compound & space group & theory & formation energy [eV per atom] \\
\hline
Ga3AlPBi3 & #25 & r²SCAN+SOC & -0.1 \\